Simulation summary

Task: estimate the HSEsol result for a neutral calcium vacancy (VCa) in Ca3Mg4 (space group P63/m) (28-atom host supercell).
Answer: electronic density of states near the Fermi level (within about 0.4 eV) 0.618 states/eV per atom